Within ωB97M-V/SMD//B3LYP-D4, the aqueous SiH3-H + F⁻ reaction (Si–H scission) (3 additional explicit H₂O, etchant at 1 mol L⁻¹, associative reaction path) (remark: this method missed its lab check) is found to have a gas-phase electronic contribution to the activation free energy at 25 °C of 13.3 kJ mol⁻¹, a continuum solvation component of the Gibbs free energy barrier at 25 °C of 50.8 kJ mol⁻¹, a contribution of the zero-point energy change to the free energy of activation at 25 °C of 1.5 kJ mol⁻¹, a thermal enthalpy term ΔH‡_therm of the Gibbs energy of activation at 25 °C of -2.6 kJ mol⁻¹ and an entropy term (-TΔS) of the free energy barrier at 25 °C of 45.3 kJ mol⁻¹.